CsBeI3 (C2/m) | r2SCAN+rVV10 shifted to the HSE06 gap | principal refractive index at 589 nm (43° from a) 1.93 | principal index of refraction at λ = 589 nm with vibration direction 46° from c 1.96 | refractive index nb at 589 nm 1.97
monoclinic C7H14O6 (C2) | r2SCAN+rVV10 | elastic constant C11 52.4 GPa | elastic constant C12 14.5 GPa | elastic constant C13 9.5 GPa | elastic constant C22 37.9 GPa | elastic constant C23 11.6 GPa | elastic constant C33 18.2 GPa
monoclinic NiLi2O3 (C2/m) | r2SCAN+U shifted to the HSE06 gap | refractive index n for 589 nm light polarised normal to (001) 2.57 | refractive index nb at 589 nm 2.85 | refractive index along the a axis at 589 nm 2.87
MnSeO4·H2O (C2/c) | r2SCAN+U | Bader volume averaged over Mn sites 10.1 Å³ | Bader volume averaged over H sites 1.7 Å³ | Bader volume averaged over Se sites 8.2 Å³ | Bader volume averaged over O sites 16.4 Å³
orthorhombic Ga5AuSr2 (Cmcm) | r2SCAN | CIE L* 81 | CIELAB red-green coordinate a* 0.00 | CIELAB b* (+ yellow, − blue) 0.00 | metric chroma C*ab 1
C16H14CdN6S4 (P-1) | r2SCAN+rVV10 | principal EFG component Vzz at the Cd site 8.82 ×10²¹ V/m² | EFG asymmetry parameter η at the Cd site 0.12
orthorhombic dicopper oxide (Imma) | r2SCAN | heat of formation -0.37 eV per atom [expt.: Cu2O (α): formation enthalpy -166.69 kJ/mol, or -0.57588 eV/atom (298 K)]
monoclinic barium lanthanum indate (P21/c) | r2SCAN | principal EFG component Vzz at the Ba site 9.36 ×10²¹ V/m² | EFG asymmetry parameter η at the Ba site 0.73 | Ba NQCC (absolute value) 53.4 MHz | highest nuclear quadrupole resonance frequency of barium 29.0 MHz | principal EFG component Vzz at the La site 11.5 ×10²¹ V/m² | EFG asymmetry parameter η at the La site 0.86
tetragonal Al4Pd5Sc (P4/mmm) | r2SCAN | V/N 14.9 Å^3/atom
La5Pd2Ga (I4/mcm) | r2SCAN | ⟨q_Bader⟩(La) 1.03 e | ⟨q_Bader⟩(Pd) -1.66 e | ⟨q_Bader⟩(Ga) -1.83 e
monoclinic MnTeSe4 (C2/m) | r2SCAN+rVV10 | Bader volume averaged over Mn sites 10.8 Å³ | Bader volume averaged over Te sites 21.5 Å³ | Bader volume averaged over Se sites 28.3 Å³
monoclinic InCdF3 (C2/m) | r2SCAN+rVV10 | theoretical VBM–CBM gap 0.91 eV